Calculated properties

When polar orthorhombic (Pca21) HfO2 with Ca on 3.12% of the cation sites and compensating vacancies on 1.56% of the O sites ((001) film at 0% biaxial strain, one quasi-random Hf31CaO63 cell, uniform polarization reversal with the polar and spacer layers swapping roles) is calculated with r²SCAN (remark: the same calculation in r2SCAN+rVV10 missed its lab check; real films switch at far lower fields), the E_c,int from the path's maximum slope, forward direction is 27.3 MV/cm and the intrinsic E_c from the steepest slope of the path (backward) is 18.9 MV/cm.
We ran r²SCAN+rVV10 on Hf0.5Zr0.5O2:Ce (Pca2₁, Ce on 6.25% of cation sites) ((001) layer under equibiaxial strain of -2%, one Hf15Zr15Ce2O64 special quasi-random cell, domain-wall-free switching with interchange of spacer and polar sublayers) (remark: this method missed its lab check; real films switch at far lower fields) and found that its E_c,int from the path's maximum slope, forward direction is 13.2 MV/cm and its intrinsic E_c from the steepest slope of the path (backward) is 13.0 MV/cm.
We ran r²SCAN on wurtzite GaN with Be on 2.08% of the cation sites and O on 2.08% of the anion sites (zero stress, single Ga47BeN47O SQS, homogeneous polarization switching via the nonpolar h-BN-like phase) (remark: the same calculation in r2SCAN+rVV10 missed its lab check; real films switch at far lower fields) and found that its E_c,int from the path's maximum slope, forward direction is 37.4 MV/cm and its intrinsic E_c from the steepest slope of the path (backward) is 37.2 MV/cm.
When Be-doped wurtzite ZnO with Be on 50% of cation sites (zero stress, single Zn24Be24O48 SQS, homogeneous polarization switching via the nonpolar h-BN-like phase) is calculated with PBEsol (remark: the same calculation in r2SCAN+rVV10 missed its lab check; real films switch at far lower fields), the E_c,int from the path's maximum slope, forward direction is 31.5 MV/cm and the intrinsic E_c from the steepest slope of the path (backward) is 31.4 MV/cm.
We ran LDA on polar orthorhombic (Pca21) HfO2 with 6.25% Ce on the cation sites, the dopants filling adjacent cation planes in turn, normal to the b axis (homogeneous switching, Pca2_1 → Pbcm → Pca2_1 with O crossing the cation planes, stress-free Hf30Ce2O64 cell) (remark: the same calculation in r2SCAN+rVV10 missed its lab check; real films switch at far lower fields) and found that its E_c,int from the path's maximum slope, forward direction is 17.5 MV/cm and its intrinsic E_c from the steepest slope of the path (backward) is 17.5 MV/cm.
When polar orthorhombic ZrO2 (space group Pca2_1) with 6.25% of the cations replaced by Gd and 6.25% by Ta (no applied stress, Zr28Gd2Ta2O64 quasirandom supercell (one configuration), homogeneous reversal via polar-spacer layer interchange) is calculated with LDA (remark: the same calculation in r2SCAN+rVV10 missed its lab check; real films switch at far lower fields), the E_c,int from the path's maximum slope, forward direction is 9.0 MV/cm and the intrinsic E_c from the steepest slope of the path (backward) is 10.1 MV/cm.
We ran r²SCAN on cobalt-doped HfO2 in the polar Pca2_1 phase, Co on 3.12% of cation sites with compensating V_O on 1.56% of O sites (no applied stress, Hf31CoO63 quasirandom supercell (one configuration), homogeneous reversal via polar-spacer layer interchange) (remark: the same calculation in r2SCAN+rVV10 missed its lab check; another path to the same state is lower; real films switch at far lower fields) and found that its E_c,int from the path's maximum slope, forward direction is 19.0 MV/cm and its intrinsic E_c from the steepest slope of the path (backward) is 15.5 MV/cm.
When wurtzite AlN with In on 25% of the cation sites, with the dopants confined to every second basal plane (stress-free, Al36In12N48 cell, uniform polarization reversal through the layered hexagonal structure) is calculated with r²SCAN+rVV10 (remark: this method missed its lab check; real films switch at far lower fields), the E_c,int from the path's maximum slope, forward direction is 41.9 MV/cm and the intrinsic E_c from the steepest slope of the path (backward) is 41.9 MV/cm.
When La-doped wurtzite Al0.67Sc0.33N with La on 16.7% of cation sites ((0001) film with ε_xx = ε_yy = +3% in the film plane, one Al24Sc16La8N48 SQS supercell, all dipoles reversed together via the layered hexagonal structure) is calculated with LDA (remark: the same calculation in r2SCAN+rVV10 missed its lab check; real films switch at far lower fields), the E_c,int from the path's maximum slope, forward direction is 13.2 MV/cm and the intrinsic E_c from the steepest slope of the path (backward) is 13.8 MV/cm.
We ran r²SCAN on V-doped polar orthorhombic (Pca2_1) HfO2 with V on 12.5% of the cation sites and compensating vacancies on 3.12% of the cation sites (stress-free, single Hf27V4O64 special quasirandom structure, collective polarization reversal through the Pbcm intermediate with oxygen crossing the cation planes) (remark: the same calculation in r2SCAN+rVV10 missed its lab check; real films switch at far lower fields) and found that its E_c,int from the path's maximum slope, forward direction is 20.8 MV/cm and its intrinsic E_c from the steepest slope of the path (backward) is 25.8 MV/cm.
We ran r²SCAN on vacancy-compensated, anion-doped Pca2₁ HfO2 with N on 3.12% of anion sites and 1.56% of O sites empty (σ = 0, Hf32O61N2 cell, uniform +P → tetragonal → −P switching) (remark: the same calculation in r2SCAN+rVV10 missed its lab check; real films switch at far lower fields) and found that its E_c,int from the path's maximum slope, forward direction is 17.4 MV/cm and its intrinsic E_c from the steepest slope of the path (backward) is 13.6 MV/cm.
When gadolinium-doped Hf0.5Zr0.5O2 in the polar Pca2_1 phase, Gd on 6.25% of cation sites with compensating V_O on 1.56% of O sites ((001) layer under equibiaxial strain of 0%, one Hf15Zr15Gd2O63 special quasi-random cell, domain-wall-free switching with interchange of spacer and polar sublayers) is calculated with LDA (remark: the same calculation in r2SCAN+rVV10 missed its lab check; real films switch at far lower fields), the E_c,int from the path's maximum slope, forward direction is 10.1 MV/cm and the intrinsic E_c from the steepest slope of the path (backward) is 6.5 MV/cm.
We ran r²SCAN on Sc-doped wurtzite GaN with Sc on 45.8% of cation sites (zero stress, single Ga26Sc22N48 SQS, homogeneous polarization switching via the nonpolar h-BN-like phase) (remark: the same calculation in r2SCAN+rVV10 missed its lab check; real films switch at far lower fields) and found that its E_c,int from the path's maximum slope, forward direction is 11.8 MV/cm and its intrinsic E_c from the steepest slope of the path (backward) is 12.0 MV/cm.
We ran PBEsol on Y:ZrO2 (polar Pca2_1, 12.5% cation substitution, dopants clustered on adjacent sites, compensating vacancies on 3.12% of O sites) (homogeneous switching, Pca2_1 → Pbcm → Pca2_1 with O crossing the cation planes, stress-free Zr28Y4O62 cell) (remark: the same calculation in r2SCAN+rVV10 missed its lab check; the polar phase is strongly distorted; real films switch at far lower fields) and found that its E_c,int from the path's maximum slope, forward direction is 18.0 MV/cm and its intrinsic E_c from the steepest slope of the path (backward) is 29.0 MV/cm.
We ran r²SCAN on polar orthorhombic (Pca21) ZrO2 with La on 3.12% of the cation sites and F on 1.56% of the anion sites (stress-free, single Zr31LaO63F special quasirandom structure, collective polarization reversal through the nonpolar tetragonal intermediate) (remark: the same calculation in r2SCAN+rVV10 missed its lab check; real films switch at far lower fields) and found that its E_c,int from the path's maximum slope, forward direction is 9.4 MV/cm and its intrinsic E_c from the steepest slope of the path (backward) is 9.4 MV/cm.
When ytterbium-doped HfO2 in the polar Pca2_1 phase, Yb on 12.5% of cation sites with compensating V_O on 3.12% of O sites (stress-free, single Hf28Yb4O62 special quasirandom structure, collective polarization reversal through the Pbcm intermediate with oxygen crossing the cation planes) is calculated with r²SCAN (remark: the same calculation in r2SCAN+rVV10 missed its lab check; real films switch at far lower fields), the E_c,int from the path's maximum slope, forward direction is 25.2 MV/cm and the intrinsic E_c from the steepest slope of the path (backward) is 31.3 MV/cm.
We ran PBEsol on magnesium-doped Hf0.5Zr0.5O2 in the polar Pca2_1 phase, Mg on 3.12% of cation sites with compensating V_O on 1.56% of O sites (no applied stress, Zr16Hf15MgO63 quasirandom supercell (one configuration), homogeneous reversal via polar-spacer layer interchange) (remark: the same calculation in r2SCAN+rVV10 missed its lab check; another path to the same state is lower; real films switch at far lower fields) and found that its E_c,int from the path's maximum slope, forward direction is 17.0 MV/cm and its intrinsic E_c from the steepest slope of the path (backward) is 14.0 MV/cm.
We ran LDA on Ca-doped polar orthorhombic (Pca2_1) Hf0.5Zr0.5O2 with Ca on 3.12% of cation sites, compensating vacancies on 1.56% and uncompensated vacancies on 1.56% of the O sites (no applied stress, Zr16Hf15CaO62 quasirandom supercell (one configuration), homogeneous reversal via polar-spacer layer interchange) (remark: the same calculation in r2SCAN+rVV10 missed its lab check; real films switch at far lower fields) and found that its E_c,int from the path's maximum slope, forward direction is 7.8 MV/cm and its intrinsic E_c from the steepest slope of the path (backward) is 7.8 MV/cm.
We ran r²SCAN+rVV10 on polar orthorhombic HfO2 whose cation sites are 3.12% La and 3.12% Al, with 1.56% of the O sites vacant to compensate (stress-free, single Hf30LaAlO63 special quasirandom structure, collective polarization reversal through the Pbcm intermediate with oxygen crossing the cation planes) (remark: this method missed its lab check; real films switch at far lower fields) and found that its E_c,int from the path's maximum slope, forward direction is 18.4 MV/cm and its intrinsic E_c from the steepest slope of the path (backward) is 16.0 MV/cm.
We ran r²SCAN+rVV10 on wurtzite-structure AlN containing 12.5 at.% calcium and 12.5 at.% hafnium relative to total cations (zero stress, single Al36Ca6Hf6N48 SQS, homogeneous polarization switching via the nonpolar h-BN-like phase) (remark: this method missed its lab check; real films switch at far lower fields) and found that its E_c,int from the path's maximum slope, forward direction is 20.9 MV/cm and its intrinsic E_c from the steepest slope of the path (backward) is 19.2 MV/cm.
We ran PBEsol on polar orthorhombic (Pca21) ZrO2 with Ge on 6.25% of the cation sites (stress-free, one quasi-random Zr30Ge2O64 cell, uniform polarization reversal with oxygen crossing the cation planes, through Pbcm) (remark: the same calculation in r2SCAN+rVV10 missed its lab check; real films switch at far lower fields) and found that its E_c,int from the path's maximum slope, forward direction is 16.5 MV/cm and its intrinsic E_c from the steepest slope of the path (backward) is 16.6 MV/cm.
We ran r²SCAN on HfO2:Ti (Pca2₁, Ti on 6.25% of cation sites) ((001) film, -3% biaxial strain, Hf30Ti2O64 SQS cell, homogeneous polarization switching via Pbcm with O crossing the cation planes) (remark: the same calculation in r2SCAN+rVV10 missed its lab check; real films switch at far lower fields) and found that its E_c,int from the path's maximum slope, forward direction is 18.6 MV/cm and its intrinsic E_c from the steepest slope of the path (backward) is 18.5 MV/cm.
We ran r²SCAN+rVV10 on wurtzite Al0.67Sc0.33N with Mg on 8.33% of the cation sites and O on 8.33% of the anion sites (zero stress, single Al28Sc16Mg4N44O4 SQS, homogeneous polarization switching via the nonpolar h-BN-like phase) (remark: this method missed its lab check; real films switch at far lower fields) and found that its E_c,int from the path's maximum slope, forward direction is 10.3 MV/cm and its intrinsic E_c from the steepest slope of the path (backward) is 10.5 MV/cm.
We ran r²SCAN+rVV10 on wurtzite-type AlN with scandium on 50% of the cation sites, segregated to every second (0001) plane (Al24Sc24N48 cell relaxed to zero stress, spatially uniform P reversal passing through the layered hexagonal configuration) (remark: this method missed its lab check; real films switch at far lower fields) and found that its E_c,int from the path's maximum slope, forward direction is 12.7 MV/cm and its intrinsic E_c from the steepest slope of the path (backward) is 12.7 MV/cm.